DFT results

r2SCAN+rVV10 predicts that the point defect C_i^0 in GaGeLaPd2 in P4/nmm, #129 (supercell size: 30 atoms, reference: pure elements) has an E_form of 2.40 eV.

PBEsol predicts that the point defect Vac_Al^0 (next to 2 As and 2 P) in AlAsGa2P2 in Pmm2, #25 (supercell size: 24 atoms, reference: pure elements) has an E_form of 4.11 eV.

LDA gives the point defect Vac_Si^0 (5-fold site) in CaNiSi3 in I4mm, #107 (supercell size: 25 atoms, reference: pure elements) (remark: doubtful: it includes the strain energy of another functional's geometry) an E_form of 1.46 eV.

LDA predicts that a neutral In interstitial in Ca2InBi5 in I4/mmm (32-atom cell, from the pure elements) (remark: doubtful: it includes the strain energy of another functional's geometry) has an E_form of 0.89 eV.